DFT results

Compound	Space group	Theory	Remark	Result
FeAg4F8	C2/m	r2SCAN+U	has imaginary modes; may be too low, without LO-TO splitting	frequency of the highest phonon mode 486 cm-1
Al4CoSc2Ge2	I4/mmm	r²SCAN	-	superconducting transition temperature for μ* = 0.10 0.00 K; superconducting transition temperature for μ* = 0.16 0.00 K